We ran r²SCAN on a C dangling bond (backed by three Si) with added SH near the interface of SiO2 on the polar faces of 4H-SiC (1.0 Å into the 4H-SiC from interface 2, the C face, (000-1), of 4H-SiC against SiO2) (remark: one site in one model; one charge is only metastable; a lower structure may be missing; a nearby site is lower; a lower state of another sort isn't counted; its depth differs with its charge; the same calculation in HSE06 missed its lab check) and found that its (+1/0) charge transition level above the VBM of 4H-SiC is -0.03 eV.